{"compound": "zincblende GaAs", "system": "Si–vacancy defect pair (Si_As–V_As), net spin moment: 0 μB for charge 0, 1 μB for charge -1", "method": "HSE06 + one-dimensional multiphonon theory", "remark": "one charge is never the lowest (negative U); such values missed their lab check badly, and real capture can be far faster", "electron trapping cross-section at 300 K, direct multiphonon mechanism, trap charge 0 before capture [cm²]": 5.7e-16, "electron trapping cross-section at 150 K, direct multiphonon mechanism, trap charge 0 before capture [cm²]": 3.5e-16, "electron trapping cross-section at 450 K, direct multiphonon mechanism, trap charge 0 before capture [cm²]": 5.8e-16, "electron trapping coefficient at 300 K via direct multiphonon emission, trap charge state 0 prior to capture [cm³/s]": 2.7e-08, "E_a of the electron capture cross section around 300 K, defect initially in charge state 0 [eV]": 0.01}
{"compound": "monoclinic ZrO2", "space_group": "P21/c", "system": "interstitial N, net spin 1 μB at charge +2 and 0 μB at charge +1", "method": "r2SCAN + one-dimensional multiphonon theory with HSE06 coupling", "remark": "the host also self-traps holes; from an extrapolated curve; depends on where the coupling is taken; such values missed their lab check badly, and real capture can be far faster", "direct nonradiative multiphonon hole capture cross section at T = 300 K, initial charge state +1 [cm²]": 2.3e-16}
{"compound": "bixbyite In2O3", "space_group": "Ia-3", "system": "As substitutional on O (As_O), net spin moment: 1 μB for charge +2, 0 μB for charge +1", "method": "HSE06 + one-dimensional multiphonon theory", "remark": "it has rearranged away from the named sites; one charge is never the lowest (negative U); other routes probably dominate; such values missed their lab check badly, and real capture can be far faster", "electron trapping cross-section at 300 K, direct multiphonon mechanism, trap charge +2 before capture [cm²]": 5.6e-15, "electron trapping cross-section at 150 K, direct multiphonon mechanism, trap charge +2 before capture [cm²]": 9e-15, "electron trapping cross-section at 450 K, direct multiphonon mechanism, trap charge +2 before capture [cm²]": 4.1e-15, "electron trapping coefficient at 300 K via direct multiphonon emission, trap charge state +2 prior to capture [cm³/s]": 1.4e-07, "E_a of the electron capture cross section around 300 K, defect initially in charge state +2 [eV]": -0.02}
{"compound": "4H-SiC", "system": "Ga substitutional on Si paired with a vanadium substitutional on Si, hk configuration on Si sites, total magnetic moment 0 μ_B for q = 0 and 1 μ_B for q = -1", "method": "DD-r2SCAN + one-dimensional multiphonon theory with HSE06 coupling", "remark": "other routes probably dominate; such values missed their lab check badly, and real capture can be far faster", "electron trapping cross-section at 300 K, direct multiphonon mechanism, trap charge 0 before capture [cm²]": 3.7e-23, "direct nonradiative multiphonon hole capture cross section at T = 300 K, initial charge state -1 [cm²]": 1.1e-20}